First-principles data

## tetragonal iron disilicide, -2.4% biaxial strain in (001), no Poisson relaxation
GGA-PBEsol results
remark: without LO-TO splitting
highest-frequency Γ mode without LO–TO splitting: 575 cm⁻¹

## HfZr3Pd2 (P4mm), at 8 GPa
r²SCAN results
remark: without LO-TO splitting
highest-frequency Γ mode without LO–TO splitting: 243 cm⁻¹

## monoclinic ordered In0.2Al0.8Sb (Cm)
GGA-PBEsol results
remark: without LO-TO splitting
highest-frequency Γ mode without LO–TO splitting: 314 cm⁻¹

## tetragonal LaTaAs (P4/nmm)
PET-MAD-S 1.6 (machine-learned potential) results
remark: without LO-TO splitting
highest-frequency Γ mode without LO–TO splitting: 185 cm⁻¹

## cubic Tl3SO4F (P-43m), at the lattice parameters of Cs3SO4F
GGA-PBEsol results
remark: without LO-TO splitting
highest-frequency Γ mode without LO–TO splitting: 966 cm⁻¹

## monoclinic Ga2Al2As3Sb (C2), biaxially strained by -1% in the (001) plane
HSE results
remark: without LO-TO splitting
highest-frequency Γ mode without LO–TO splitting: 363 cm⁻¹

## orthorhombic SrCa2SSe2 (Immm), biaxially strained by -3.6% in the (001) plane
vdW-DF3-opt1 results
remark: without LO-TO splitting
highest-frequency Γ mode without LO–TO splitting: 279 cm⁻¹

## GeTe2 (Fdd2), -3% biaxial strain in the (001) plane
r²SCAN results
remark: without LO-TO splitting
highest-frequency Γ mode without LO–TO splitting: 265 cm⁻¹

## Pd3Cu2Ge (Cmmm), -1% uniaxial strain along [010]
PET-MAD-S 1.6 (machine-learned potential) results
remark: without LO-TO splitting
highest-frequency Γ mode without LO–TO splitting: 212 cm⁻¹

## bismuth-I
PET-OMat-S (machine-learned potential) results
remark: without LO-TO splitting
highest-frequency Γ mode without LO–TO splitting: 95 cm⁻¹
observed: highest zone-centre phonon = 100 cm⁻¹ (rhombohedral, inelastic neutron scattering)

## monoclinic Sn2Ge2Se3Te (Pm)
r²SCAN+rVV10 results
remark: without LO-TO splitting
highest-frequency Γ mode without LO–TO splitting: 213 cm⁻¹

## Lu3Zr (Pm-3m)
HSE results
remark: without LO-TO splitting
highest-frequency Γ mode without LO–TO splitting: 128 cm⁻¹

## trigonal Ga4NP2Sb (P3m1), under uniaxial strain of +2% in the [1-100] direction
r²SCAN results
remark: without LO-TO splitting
highest-frequency Γ mode without LO–TO splitting: 603 cm⁻¹

## Zr3SiC (Pm-3m)
r²SCAN results
remark: without LO-TO splitting
highest-frequency Γ mode without LO–TO splitting: 571 cm⁻¹

## rhombohedral Ti2WB6 (R-3m)
HSE results
remark: without LO-TO splitting
highest-frequency Γ mode without LO–TO splitting: 896 cm⁻¹

## rhombohedral BeZn4SSe4 (R3m), at the lattice parameters of BeCd4SSe4
r²SCAN results
remark: without LO-TO splitting
highest-frequency Γ mode without LO–TO splitting: 419 cm⁻¹

## C11b Cr2Al (I4/mmm), +2% uniaxial strain along [100]
PET-OMat-S (machine-learned potential) results
remark: without LO-TO splitting
highest-frequency Γ mode without LO–TO splitting: 368 cm⁻¹

## trigonal Ga3Al3TeSe2S3 (P31m), biaxially strained by +2% in the (0001) plane
r²SCAN+D3(BJ) results
remark: without LO-TO splitting
highest-frequency Γ mode without LO–TO splitting: 412 cm⁻¹

## Sr2MnO4 (I4/mmm), +1.2% biaxial strain in the (100) plane
SevenNet-l3i5 (machine-learned potential) results
remark: not the ground state; without LO-TO splitting
highest-frequency Γ mode without LO–TO splitting: 469 cm⁻¹

## monoclinic YLuCu2Te4 (P2/m)
r²SCAN results
remark: without LO-TO splitting
highest-frequency Γ mode without LO–TO splitting: 176 cm⁻¹

## laitakarite (Bi4Se3), biaxially strained by +3% in the (0001) plane
r²SCAN+D3(BJ) results
remark: without LO-TO splitting
highest-frequency Γ mode without LO–TO splitting: 156 cm⁻¹

## HgZn2CdSSe3 (Cm), +1.5% biaxial strain in the (001) plane, other dimensions held
PET-OMat-S (machine-learned potential) results
remark: without LO-TO splitting
highest-frequency Γ mode without LO–TO splitting: 242 cm⁻¹

## GaIn4As3P2 (R3m), at 1 GPa
PET-OMat-S (machine-learned potential) results
remark: without LO-TO splitting
highest-frequency Γ mode without LO–TO splitting: 316 cm⁻¹

## LaIn2BiTe4 (P2/m), +1.2% biaxial strain in the (001) plane
r²SCAN results
remark: without LO-TO splitting
highest-frequency Γ mode without LO–TO splitting: 130 cm⁻¹

## orthorhombic Ta2Pb (Cmcm)
MACE-MPA-0 (machine-learned potential) results
remark: without LO-TO splitting
highest-frequency Γ mode without LO–TO splitting: 135 cm⁻¹

## hexagonal TiPdS2 (P-6m2)
PET-OMat-S (machine-learned potential) results
remark: without LO-TO splitting
highest-frequency Γ mode without LO–TO splitting: 454 cm⁻¹

## tetragonal Ba2TaSnO6 (P4/mmm), uniaxial [110] strain of +1.5%, laterally clamped
r²SCAN results
remark: without LO-TO splitting
highest-frequency Γ mode without LO–TO splitting: 640 cm⁻¹

## Al6N5P (P31m)
GGA-PBEsol results
remark: without LO-TO splitting
highest-frequency Γ mode without LO–TO splitting: 719 cm⁻¹

## rhombohedral InGa3Te2Se2 (R3m), biaxially strained by -1% in the (0001) plane
rVV10 results
remark: without LO-TO splitting
highest-frequency Γ mode without LO–TO splitting: 269 cm⁻¹

## Ag2Tl (Cm)
r²SCAN results
remark: without LO-TO splitting
highest-frequency Γ mode without LO–TO splitting: 152 cm⁻¹

## trigonal ordered SnS1.5Te0.5 (P3m1)
r²SCAN+rVV10 results
remark: without LO-TO splitting
highest-frequency Γ mode without LO–TO splitting: 332 cm⁻¹

## BaSrAg (I4mm)
GGA-PBEsol results
remark: without LO-TO splitting
highest-frequency Γ mode without LO–TO splitting: 106 cm⁻¹